DFT results

compound; space group; system; functional; remark; top zone-centre optical mode [1/cm]
NbCrCo; Imma, no. 74; at 6 GPa; DFT (PBEsol); without LO-TO splitting; 355
GeS2; I-42d; -; HISS; without LO-TO splitting; 430
BeSnPAs; I2₁2₁2₁, no. 24; -; PET-OMat-S (machine-learned potential); without LO-TO splitting; 542
In₃Ga₂B₂As₇; R3m, no. 160; on the lattice of In3Ga2B2P7; PET-OMAD-S (machine-learned potential); without LO-TO splitting; 670